Q: What does PBE0-D3(BJ)//ωB97X-D3(BJ) give for the gas-phase WH3Cl3···BH3 adduct formed prior to ligand exchange to WH4Cl2 and BH2Cl (singlet state) (remark: not checked against measurements)?
A: The enthalpy relative to the separated reactants at 298 K is -90.2 kJ/mol.

Task: estimate the DFT (PBEsol) result for diffusion of the pair of substitutional B and a vacancy on Si sites in bulk NiSi2 (remark: the same calculation in r2SCAN missed its lab check).
Answer: diffusion barrier 1.42 eV

Task: estimate the LAK on r²SCAN geometries result for a Zn atom (bonded to 5 O; to 4 O without the defect; 2.56 Å from the defect) at interstitial H (charge -1; as a hydroxyl; nearest metals Zn at 2.6 Å, In at 2.9 Å, In at 2.9 Å, Ga at 3.0 Å and In at 3.1 Å) in amorphous In-Ga-Zn-O (In:Ga:Zn = 3:1:1) (remark: such values missed their lab check; a learned potential made the glass; it may ionize in a larger cell; metals trap two of the electrons, and in HSE06 such forms are almost never as stable as charge +1).
Answer: zinc-67 quadrupolar coupling C_Q -10.4 MHz

Task: estimate the r²SCAN on r²SCAN+rVV10 geometries result for the reaction Na-O + NH3 → Na-NH2 + H-O of one molecule with one Na-O bond in a-Na2Si2O5 (single typical site, bond length 2.24 Å, first shell of target Na: 5 O, of leaving O: 1 Si and 3 Na, angles to the bond at O: 86°, 116°, 120°) (remark: barely checked against measurements; a learned potential made the glass; other bonds change too; probably about 0.2 eV too low, to judge by coupled cluster on molecules; the search is unsure in glasses with a metal; the attacked bond doesn't fully break; includes a lasting rearrangement of the glass; a higher saddle may lie on the way).
Answer: energy of the transition state with respect to the separated reactants (free molecule and glass) 1.91 eV

Task: estimate the ωB97X-D3(BJ) result for the reactant complex of the gas-phase abstraction MoH2(EtCp)2 + CH3 → MoH2(cyclo[C(CH2CH2)CHCHCHCH])(EtCp) + CH4 (in the doublet electronic state).
Answer: scissile C–H bond distance 1.10 Å, C-H Mayer bond order (bond broken by the reaction) 0.97, separation of the carbon and hydrogen atoms between which the reaction forms a bond 3.38 Å and Mayer bond index of the C-H bond that the reaction creates 0.00

Task: estimate the DFT (PBEsol) result for Mg5 cluster adsorbed on clean InP(110) (lowest-energy geometry found, no chemical reaction with the support) (remark: the same calculation in r2SCAN+rVV10 missed its lab check; the intact adatom is only metastable; a larger cell may hold a lower, longer shape; rests on an intact structure that is metastable against reacting with the surface; the flat form isn't level).
Answer: adatom detachment energy (one atom, final state an isolated adatom) 0.57 eV

Task: estimate the ωB97M-V/SMD//B3LYP-D4 result for aqueous acid attack by H3O⁺ on cluster-modeled SiCN (SiF3-NHSi(CH3)3) with hydrolytic Si-N bond rupture (3 additional explicit water molecules, 1 M etchant, associative mechanism) (remark: this method missed its lab check; probably too high, as the hydronium must stay beside the bond).
Answer: reactant-complex free energy at 25 °C, referenced to the free reactants 35.9 kJ/mol, G_rel of the 1st intermediate (adduct, T = 25 °C, referenced to separated reactants) 52.5 kJ/mol, second-intermediate free energy referenced to the free reactants (adduct, 25 °C) 6.7 kJ/mol, Gibbs free energy of TS3 (H transfer) relative to the separated reactants at 25 °C 13.3 kJ/mol, relative free energy ΔG of the adduct INT3 at 25 °C with the separated reactants as reference -4.5 kJ/mol and ΔG(separated reactants → TS4) at 25 °C (H transfer with Si–N bond breaking) 37.3 kJ/mol

Q: What does r²SCAN ΔSCF give for N on O's site next to interstitial Cu in α-Al2O3 (space group R-3c) (charge 0, atom: N with 4 Al at 1.85 to 1.97 Å and 1 Cu at 1.92 Å, part of the defect) (remark: such values missed their lab check)?
A: The N 1s BE shift referenced to the nitrogen-on-oxygen defect with charge -1 is 1.17 eV, the initial-state contribution to the N 1s core-level shift relative to substitutional N on the O site in charge state -1 is 1.43 eV and the final-state contribution to the N 1s core-level shift relative to N on the O site in charge state -1 is -0.26 eV.

Task: estimate the LAK on r²SCAN geometries result for a Ga atom (bonded to 5 O; to 4 O without the defect; 2.55 Å from the defect) at interstitial H (charge -1; as a hydroxyl; nearest metals Zn at 2.4 Å, Zn at 2.5 Å, Ga at 2.6 Å, Ga at 2.8 Å and Zn at 3.0 Å) in amorphous Ga-Zn oxide (Ga:Zn = 1:1) (remark: such values missed their lab check; a learned potential made the glass; metals trap two of the electrons; includes a lasting rearrangement of the glass).
Answer: ⁷¹Ga quadrupolar coupling constant C_Q 25.9 MHz

Task: estimate the PBEsol on HSE06 geometries result for osmium replacing titanium in rutile (titanium(IV) oxide) (charge state 0, spin S = 1, roughly D2h local symmetry).
Answer: combined contribution of all oxygen atoms to the net spin magnetisation 0.62 electrons, combined contribution of all osmium atoms to the net spin magnetisation 1.22 electrons and combined contribution of all titanium atoms to the net spin magnetisation 0.17 electrons

Q: What does LC-ωPBE-D3(BJ)/SMD//B3LYP-D4 give for the Si–Si bond of the Si cluster SiH2(OH)–SiH3 oxidized by aqueous H2O2 in the presence of F⁻ (microsolvated by 3 additional waters, 1 M etchant with its components preassociated, oxidation via a stepwise route) (remark: this method missed its lab check; the vibrations don't confirm a saddle)?
A: The ΔG‡(TS1) vs. separated reactants (Si–O formation + H transfer, 25 °C) is 52.7 kJ/mol.

Q: What does r2SCAN meta-GGA give for an In atom (bonded to 5 O; 3.90 Å from the defect) at an O vacancy with one H 2.1 Å away (charge -1; as H on metal; the missing O was bonded to 2 Ga and 1 Zn; the metals nearest to the vacant site are Ga at 1.6 Å, Zn at 1.9 Å, Ga at 1.9 Å, Ga at 2.7 Å and Zn at 3.4 Å) in amorphous In-Ga-Zn-O (In:Ga:Zn = 2:1:1) (remark: such values missed their lab check, which had only other elements; a learned potential made the glass; it may ionize in a larger cell; metals trap two of the electrons, and in HSE06 such forms are almost never as stable as charge +1)?
A: The indium-115 quadrupolar coupling C_Q is -168 MHz and the asymmetry parameter η of the electric field gradient tensor is 0.70.

Task: estimate the r²SCAN+rVV10 result for the short-circuited Ir/PbZr0.5Ti0.5O3/Ir heterostructure (tetragonal P4mm film, all layers (001)-oriented) (16 cation planes thick, ending in (Zr,Ti)O2 below and PbO above, ordered alloy, fcc Ir strained to fit the film, abrupt single-domain model, polarized toward the top interface, planes counted from the interface that the polarization points away from) (remark: not checked against measurements).
Answer: polar cation–anion offset (out of plane, cation plane no. 13) 0.37 Å, polar cation–anion offset (out of plane, cation plane no. 14) 0.48 Å, polar cation–anion offset (out of plane, cation plane no. 15) 0.37 Å and polar cation–anion offset (out of plane, cation plane no. 16) 0.53 Å

Q: What does r²SCAN+rVV10 give for the band of the skeletal bend at CH bonded to two C and Ru (mixed with the antisymmetric Ru-C stretch of CH bonded to two C and Ru; 2 modes per cell) at the reacting site after the step RuCp2 → Ru(C5H5)* + C5H5* on p(2×2)-O on Ir(111) at a quarter monolayer in fcc hollows (A_cell = 1.0 nm²) (remark: not checked against measurements; the product may have lower forms)?
A: The surface-normal component of the infrared intensity per cell is 0.2 km/mol.

Q: What does DFT (PBEsol) give for nitrogen replacing oxygen adjacent to an oxygen monovacancy in hafnium(IV) silicate (space group No. 141) (at the global minimum of its migration energy profile) (remark: a rival form or path lies close; not checked against measurements)?
A: The V_rel (q = -1, EF = VBM) is -0.9 Å3 and the relaxation volume for q = -1, EF at the CBM is -4.5 Å3.

Q: What does LAK on r²SCAN geometries give for an In atom (bonded to 5 O; 3.92 Å from the defect) at interstitial H (charge -1; as H on metal; nearest metals In at 1.8 Å, In at 1.9 Å, Zn at 2.8 Å, Ga at 2.9 Å and Zn at 3.2 Å) in amorphous In-Ga-Zn-O (In:Ga:Zn = 5:1:3) (remark: such values missed their lab check, which had only other elements; a learned potential made the glass; usually not the lowest form at this charge; the sign means little, as η is near 1)?
A: The indium-115 quadrupolar coupling C_Q is -251 MHz.

Task: estimate the HSE06 on r²SCAN geometries result for a Ga atom (bonded to 4 O; 3.37 Å from the defect) at interstitial H (charge -1; as H on metal; nearest metals Ga at 1.7 Å, Ga at 1.9 Å, Ga at 2.7 Å, Ga at 3.3 Å and Ga at 3.4 Å) in a-GaZnO (Ga:Zn = 5:1) (remark: such values missed their lab check; a learned potential made the glass; usually not the lowest form at this charge; the sign means little, as η is near 1).
Answer: ⁷¹Ga quadrupolar coupling constant C_Q 9.5 MHz

Task: estimate the PBE0-D3(BJ)/SMD//B3LYP-D4 result for the aqueous cleavage of the Si-Br bond of Si(SiH3)3-Br (a cluster model of silicon after a halogen's etch) by HO2⁻ (keeping its O-O bond) (3 additional explicit water molecules, 1 M etchant, associative mechanism) (remark: this method missed its lab check; rough, as its top isn't a saddle).
Answer: Gibbs energy of activation at 25 °C taken as the largest increase from the reactants or any preceding minimum 25.3 kJ/mol and per-bond log10 TST rate (rate in s⁻¹) for 1 M etchant at T = 25 °C 8.4

Q: What does r2SCAN meta-GGA give for an In atom (with a share of the trapped electrons; neighbours O at 2.14, 2.18, 2.26 and 2.41 Å; nearest metal In at 2.93 Å; 2.09 Å from the defect) at an O vacancy (charge 0; the missing O was bonded to 2 In and 1 Zn; nearest metals In at 2.0 Å, In at 2.1 Å, Zn at 2.6 Å, Zn at 2.8 Å and Zn at 3.4 Å) in a-InZnO (In:Zn = 1:3) (remark: a learned potential made the glass; it may ionize in a larger cell)?
A: The change in s-orbital occupation in the atomic sphere relative to the same atom in the defect-free structure is 0.12.

Task: estimate the LC-ωPBE-D3(BJ)/SMD//B3LYP-D4 with no outer waters result for the aqueous conversion of [Ce(C6H6O7)(H2O)5]²⁺ (square antiprismatic, singlet, ligand bound by 1 alcohol O and 2 carboxyl O, protonated at carboxyl O ×2) to [Ce(C6H6O7)(H2O)6]²⁺ (tricapped trigonal prismatic, singlet, ligand bound by 1 alcohol O and 2 carboxyl O, protonated at carboxyl O ×2) (balanced by liquid water; ligand, in any protonation state: citrate) (remark: not checked against measurements).
Answer: ΔG°(25 °C) 24.2 kJ/mol

Task: estimate the harmonic transition-state theory on r²SCAN+rVV10//rev-vdW-DF2 result for the RuH2(PF3)4* → RuH(PF3)4* + H* elementary reaction on Al-terminated RuAl ((100) facet) with an H precoverage of 13.6 per nm² (lateral cell area: 1.61 nm²) (remark: the same calculation in rev-vdW-DF2 missed its lab check on clean surfaces' barriers; an adsorbed state may be short-lived; it may split as it lands; only an estimate, as no saddle converged; may be too fast, as any rise to the separated fragments isn't counted).
Answer: log10 of the rate constant of the forward reaction in s⁻¹ at 200 °C 9.5, log10 of the rate constant of the forward reaction in s⁻¹ at 300 °C 10.0 and log10 of the rate constant of the forward reaction in s⁻¹ at 400 °C 10.4

Task: estimate the r²SCAN+rVV10 result for the reaction Si-N + HCl → Si-Cl + H-N of one molecule with one Si-N bond in amorphous hydrogenated silicon-rich nitride (SiN:H) with 13 atomic percent hydrogen (simulation cell Si52N56H16) (lowest obtained in a survey of bonds of the same type) (remark: barely checked against measurements; the glass is a bond-switching model; probably about 0.2 eV too low, to judge by coupled cluster on molecules; the attacked bond doesn't fully break).
Answer: energy of the transition state with respect to the separated reactants (free molecule and glass) -0.28 eV

Q: What does LAK on r²SCAN geometries give for an O atom (bonded to 2 In and 1 Ga at 1.94 to 2.15 Å) in amorphous In-Ga oxide (In:Ga = 2:1) (defect-free, quenched sample 7) (remark: such values missed their lab check; a learned potential made the glass)?
A: The electric quadrupole coupling constant C_Q of the O-17 nucleus is -2.84 MHz.

Q: What does r2SCAN meta-GGA give for an In atom (with a share of the trapped electrons; neighbours O at 2.13, 2.29, 2.34, 2.56 and 2.57 Å; nearest metal Zn at 2.61 Å; 2.85 Å from the defect) at interstitial H (charge -1; as a hydroxyl; nearest metals Zn at 2.5 Å, Zn at 2.6 Å, Zn at 2.6 Å, Ga at 2.7 Å and In at 2.7 Å) in amorphous In-Ga-Zn-O (In:Ga:Zn = 2:1:3) (remark: a learned potential made the glass; it may ionize in a larger cell; metals trap two of the electrons, and in HSE06 such forms are almost never as stable as charge +1)?
A: The change in s-orbital occupation in the atomic sphere relative to the same atom in the defect-free structure is 0.20.

Q: What does harmonic transition-state theory on RPBE//rev-vdW-DF2 give for the reaction Al(CH3CH(CH2)CH3)(N(CH3)2)* → Al(N(CH3)2)* + CH3CH(CH2)CH3* on Al-terminated D023-ZrAl3(110)?
A: The log10 of the rate constant of the forward reaction in s⁻¹ at 200 °C is 3.8, the log10 of the rate constant of the forward reaction in s⁻¹ at 300 °C is 5.3, the log10 of the rate constant of the forward reaction in s⁻¹ at 400 °C is 6.4 and the log10 kb (s⁻¹ per site, unit coverages) at 300 °C is 9.1.

Task: estimate the PBEsol on r²SCAN geometries result for tungsten replacing zirconium in zirconium(IV) carbide (space group No. 225) (element-rich limits at μi = μi(pure element) or where a vacancy formation energy reaches zero, other compounds neglected) (remark: not checked against measurements).
Answer: defect formation energy of dissolved W, Zr-rich chemical potentials, bulk W reference 0.67 eV and defect formation energy of dissolved W, C-rich chemical potentials, bulk W reference -0.30 eV

Q: What does rev-vdW-DF2//r²SCAN+rVV10 give for MoCl5 adsorbed on hydroxylated β-Ga2O3(010), with 5.8 terminal OH and 5.8 bridging OH per nm² (coverage 0.73 per nm², reacted: MoOCl5 (with O from the surface, on Ga)) (remark: not checked against measurements; other products may be lower)?
A: The reactive chemisorption energy, gas-phase reference (negative = exothermic) is -2.35 eV.

Task: estimate the harmonic transition-state theory on r²SCAN+rVV10//rev-vdW-DF2 result for the reaction Al(acac)Cl2* → AlCl2* + acac* on Al/Cu-terminated η2-CuAl(001) (axes b < c < a) (acac: acetylacetonate) (remark: the same calculation in rev-vdW-DF2 missed its lab check on barriers; the saddle has no imaginary mode on a rigid slab; the barrier may be too low, as DFT didn't follow the whole path).
Answer: log10 of the rate constant of the forward reaction in s⁻¹ at 200 °C -5.0, log10 of the rate constant of the forward reaction in s⁻¹ at 300 °C -1.8, log10 of the rate constant of the forward reaction in s⁻¹ at 400 °C 0.5, log10 kb (s⁻¹ per site, unit coverages) at 300 °C 4.5 and reactive sticking coefficient at 300 °C (log10) -0.2

Q: What does ωB97X-D3(BJ) give for the gas-phase proton-transfer reaction Pt(CH3)2(CO)2 + CH3CH2OH → Pt(CH3CH2O)(CH3)(CO)2 + CH4?
A: The activation entropy at 298 K and 1 bar relative to the separated reactants on the singlet surface is -178.9 J/(mol K) and the ΔE_ZPE (singlet TS minus separated reactants) is -9.9 kJ/mol.

Q: What does r2SCAN meta-GGA give for Mg substituting for Al at the (211) twin boundary in θ-CuAl2 (one solute atom per 0.74 nm²) (remark: not checked against measurements)?
A: The lowest segregation energy, referenced to a substitutional site in bulk CuAl2 (negative values favour segregation) is -0.30 eV.

Q: What does r2SCAN meta-GGA give for Ba on Zn's site in zinc-blende ZnSe (space group F-43m)?
A: The nearest-neighbour distance dNN of Ba (neighbour: Se), charge +1 is 2.91 Å and the off-centre displacement of the Ba atom at charge +1 is 1.00 Å.

Task: estimate the transition-state theory on RPBE//r²SCAN+rVV10 result for the reaction O-SiMe2(OMe)* + H2O → O-SiMe2(OH)* + MeOH (co-reactant's ligand exchange; following O-H* + SiMe2(OMe)2 → O-SiMe2(OMe)* + MeOH; the grafted Si is bonded to one O of the surface) on α-cristobalite SiO2(101) with 4.9 single silanols per nm² (1.63 nm² cell) (remark: r2SCAN+rVV10 missed its lab check on barriers; a higher saddle may lie on the way).
Answer: log10 of the reaction rate per free site (s⁻¹) from the gas phase at 1 Torr and 100 °C -14.9, log10 of the reaction rate per free site (s⁻¹) from the gas phase at 1 Torr and 200 °C -11.6, log10 of the reaction rate per free site (s⁻¹) from the gas phase at 1 Torr and 300 °C -9.4, log10 of the reaction rate per free site (s⁻¹) from the gas phase at 1 Torr and 400 °C -7.8, base-10 log of the elementary-step rate constant, in s⁻¹, from the adsorbed initial state at 100 °C -8.9 and base-10 log of the elementary-step rate constant, in s⁻¹, from the adsorbed initial state at 200 °C -4.5